initially bare 4H-SiC(11-20), after adsorbing 3.7 H per nm², reaction 1/2 H2(g) → H(surface), 1.07 nm² cell by rev-vdW-DF2//r2SCAN+rVV10 (remark: r2SCAN+rVV10 missed its lab check on metals) → coverage-averaged reaction energy, 0 → this coverage -1.21 eV, mean differential reaction energy over the coverage step from 1.9 per nm² to this coverage -1.22 eV
Cl-exchanged Ge(100)-(2×1):H (one H per dimer atom) with 1.6 H per nm² converted to Cl, reaction H(surface) + 1/2 Cl2(g) → Cl(surface) + 1/2 H2(g), in-plane supercell area: 1.28 nm2 by r2SCAN+rVV10 (remark: this method missed its lab check on metals) → coverage-averaged reaction energy, 0 → this coverage -1.66 eV